Compound; Space group; Functional; Result
HfTi3RhIr3GeSb3; R3m; r²SCAN; "density 10.40 g cm⁻³; decomposition energy ΔEd (compound minus competing phases) 57 meV per atom; E_coh per atom 5.78 eV/atom; DOS at the Fermi level 0.49 per eV per atom"
Cs4Ba3Bi(CO3)4SeF3; Pmm2; rev-vdW-DF2; "density 4.53 g cm⁻³; decomposition energy ΔEd (compound minus competing phases) 36 meV per atom"
Mg2CdAs2; Fdd2; r2SCAN+rVV10; "density 4.42 g cm⁻³; E_coh per atom 2.74 eV/atom"
NH4Na2Tl3Be2InAlF14; P1; r2SCAN+rVV10; "density 5.09 g cm⁻³; decomposition energy ΔEd (compound minus competing phases) 32 meV per atom; E_coh per atom 4.30 eV/atom"
KInO2; R-3m; r²SCAN; "density 5.33 g cm⁻³; decomposition energy ΔEd (compound minus competing phases) -117 meV per atom; E_coh per atom 4.05 eV/atom"
Rb2AgVSe4; Ibam; r2SCAN+rVV10; "density 4.60 g cm⁻³; decomposition energy ΔEd (compound minus competing phases) 38 meV per atom; E_coh per atom 3.54 eV/atom"
Al2CS; I-42d; r²SCAN; "density 2.67 g cm⁻³; decomposition energy ΔEd (compound minus competing phases) -23 meV per atom; E_coh per atom 5.16 eV/atom"
Sc4Mg4O3; F-43m; r2SCAN+rVV10; "density 2.53 g cm⁻³; decomposition energy ΔEd (compound minus competing phases) 320 meV per atom; E_coh per atom 4.45 eV/atom; DOS at the Fermi level 0.66 per eV per atom"
La4Ti3O12; R-3; r²SCAN; "density 6.32 g cm⁻³; decomposition energy ΔEd (compound minus competing phases) 9 meV per atom; E_coh per atom 7.01 eV/atom"
Fe2CoRh; P4/mmm; r²SCAN; "density 9.05 g cm⁻³; decomposition energy ΔEd (compound minus competing phases) 36 meV per atom; E_coh per atom 5.07 eV/atom; DOS at the Fermi level 0.63 per eV per atom"
Na2MgCrO4; Pc; r2SCAN+U; "density 2.88 g cm⁻³; decomposition energy ΔEd (compound minus competing phases) 82 meV per atom"
Ni10Si2AsO16; R-3m; r2SCAN+U; "density 5.78 g cm⁻³; decomposition energy ΔEd (compound minus competing phases) 58 meV per atom; DOS at the Fermi level 0.22 per eV per atom"